formula, system, theory, remark, ground-state spin multiplicity
gaseous ZrClI, name: chloroiodozirconium, ωB97M-V//ωB97X-D3(BJ), -, 3
gaseous RuHF4, -, ωB97M-V//ωB97X-D3(BJ), -, 4
gaseous Pt(MeCp)Me⁺, cation of: methyl(methylcyclopentadienyl)platinum, ωB97M-V//ωB97X-D3(BJ), -, 2
gaseous Pt(Me-amd)2, "Me-amd: N,N'-dimethylacetamidinato", ωB97M-V//PBE0-D3(BJ), -, 1
gaseous CoOBr, name: bromooxocobalt, ωB97M-V//ωB97X-D3(BJ), -, 5
gaseous VCl⁺, cation of: vanadium monochloride, ωB97M-V//ωB97X-D3(BJ), -, 4
gaseous IrOF2, name: difluorooxoiridium, ωB97M-V//ωB97X-D3(BJ), -, 2
gaseous TiHF⁻, anion of: fluorohydridotitanium, ωB97M-V//ωB97X-D3(BJ), a ground state's spin is unsure; spin-contaminated, 2
gaseous AsEt, -, ωB97M-V//PBE0-D3(BJ), -, 3
gaseous AgS⁺, cation of: silver monosulfide, ωB97M-V//ωB97X-D3(BJ), -, 3
gaseous Zr(MeCp)2Me⁻, anion of: methylbis(methylcyclopentadienyl)zirconium, ωB97M-V//ωB97X-D3(BJ), a ground state's spin is unsure, 1
gaseous GeMe(vinyl), name: methyl(vinyl)germanium, ωB97M-V//ωB97X-D3(BJ), -, 1
gaseous Mo(CO)(CNMe), name: carbonyl(methyl isocyanide)molybdenum, ωB97M-V//ωB97X-D3(BJ), a ground state's spin is unsure, 3
gaseous TaI2⁻, anion of: tantalum diiodide, ωB97M-V//ωB97X-D3(BJ), a ground state's spin is unsure, 3
gaseous TiF2(NMe2)⁺, cation of: (dimethylamido)difluorotitanium, ωB97M-V//ωB97X-D3(BJ), -, 1
gaseous MoCp⁻, anion of: (cyclopentadienyl)molybdenum, ωB97M-V//ωB97X-D3(BJ), -, 7
gaseous MoCl2(OH), name: dichloro(hydroxo)molybdenum, ωB97M-V//ωB97X-D3(BJ), -, 4
gaseous ZnEt, -, ωB97M-V//PBE0-D3(BJ), -, 2
gaseous TaCl3(NH2)⁻, anion of: amidotrichlorotantalum, ωB97M-V//ωB97X-D3(BJ), spin-contaminated, 1
gaseous AsHEt⁺, cation of: ethylhydridoarsenic, ωB97M-V//ωB97X-D3(BJ), -, 1
gaseous TiCl2(NH2)⁺, cation of: amidodichlorotitanium, ωB97M-V//ωB97X-D3(BJ), -, 1
gaseous IrCl3, -, ωB97M-V//ωB97X-D3(BJ), -, 3
gaseous Sb(OEt), name: ethoxoantimony, ωB97M-V//ωB97X-D3(BJ), -, 3
gaseous HfCl2Br⁻, anion of: bromodichlorohafnium, ωB97M-V//ωB97X-D3(BJ), -, 1
gaseous Rh(CO)(PH3)⁻, anion of: carbonyl(phosphine)rhodium, ωB97M-V//ωB97X-D3(BJ), -, 1
gaseous FeCpCl(CO)⁺, cation of: carbonylchloro(cyclopentadienyl)iron, ωB97M-V//ωB97X-D3(BJ), -, 4
gaseous TeF⁻, anion of: tellurium monofluoride, ωB97M-V//ωB97X-D3(BJ), -, 1
gaseous In(NH2)2⁺, cation of: diamidoindium, ωB97M-V//ωB97X-D3(BJ), -, 1
gaseous Pt(iPr-amd)2, "iPr-amd: N,N'-diisopropylacetamidinato", ωB97M-V//PBE0-D3(BJ), -, 1
gaseous Mo(SiH3O)(OH)Br2, -, ωB97M-V//ωB97X-D3(BJ), -, 3
gaseous Ru(Me-amd)3, "Me-amd: N,N'-dimethylacetamidinato", ωB97M-V//PBE0-D3(BJ), -, 2
gaseous Cu(CH3O)(acac), acac: acetylacetonate, ωB97M-V//ωB97X-D3(BJ), -, 2